Crystal & Space group & Case & Theory & Remark & Density of states within about 0.4 eV of the Fermi level [states/eV per atom] \\
\hline
HfTi4Te10 & P-3m1 & neutral titanium monovacancy (V_Ti) (site 1 of 2), 45-atom host supercell & r2SCAN+D3(BJ)-ATM & - & 0.481 \\
Ti3FeAl3Si2 & P31m & gallium on the silicon site (Ga_Si), substitution level 1/6 & HSE06 & doubtful: the cell isn't fully relaxed & 0.420 \\